Simulation summary

| compound | system | functional | remark | isotropic hyperfine coupling constant of ¹⁷⁷Hf [MHz] | ¹⁷⁷Hf anisotropic hyperfine parameter b (A∥ = a + 2b) [MHz] |
|---|---|---|---|---|---|
| ferroelectric orthorhombic HfO<sub>2</sub> | H in an interstitial position complexed with N substituting for O, charge -1, spin 1/2, on the O site with 3 Hf at a mean 2.10 Å, about C1 symmetry, nucleus: Hf with 7 O at 2.07 to 2.39 Å, 3.21 Å from the atom with the most spin | r2SCAN on HSE06 geometries | hardly checked against measurements for such a metal; this charge is never the stable one; the electron may be partly the host's own; the orbital term is left out, and may be large; the isotropic part lacks core polarization | -13.2 | 4.37 |